Calculated properties

At the LDA level, As at the S position (site 4 of 4) in Ta2WMoS8 (No. 44) (1 in 16) (remark: doubtful: it includes the strain energy of another functional's geometry) shows a substitution energy E_sub of 2.24 eV.
At the PET-MAD-S 1.6 (machine-learned potential) level, S substituting for I in Cu2HgI4 (P-42m) (1 in 16) shows a substitution energy E_sub of 0.48 eV.
At the PET-OMat-S (machine-learned potential) level, Ga at the Si position (site 4 of 7) in GeSi7C7Sn (No. 156) (1 in 21) shows a substitution energy E_sub of -0.09 eV.
At the MACE-MPA-0 (machine-learned potential) level, Sn at the Ta position (site 2 of 2) in HfTa2NbC4 (No. 25) (1 in 8) shows a substitution energy E_sub of 5.47 eV.
At the r2SCAN+rVV10 level, Pd at the Co position in ZrCoNiSn (No. 216) (1 in 8) (remark: doubtful: the cells may be in different spin or electronic states, so their differences needn't come from the stated change) shows a substitution energy E_sub of -2.98 eV.
According to HSE06, As at the Bi position in pyroxene-type BiGaO3 (1 in 8) (remark: doubtful: it includes the strain energy of another functional's geometry) has a substitution energy E_sub of 0.42 eV.
According to optB88-vdW, Zn at the Ga position in RhPtGa4 (No. 123) (1 in 16) (remark: doubtful: it includes the strain energy of another functional's geometry) has a substitution energy E_sub of 0.20 eV.
At the SevenNet-0+D3(BJ) (machine-learned potential) level, Bi at the Sn position (site 2 of 2) in Zr2Sn3S10 (No. 164) (1 in 9) shows a substitution energy E_sub of 1.04 eV.